First-principles data

When LuMnO3 (space group Pnma) is calculated with PBE, the density is 8.26 g/cm³, the energy above competing phases is 47 meV/atom and the cohesive energy is 6.08 eV/atom.

We ran r2SCAN+U on Sr2CoO3 (space group C2/m, #12) and found that its largest atomic moment is 2.45 μB, its magnetisation is 0.00 T and its lead of parallel spins over the best other order is -77 meV per magnetic atom.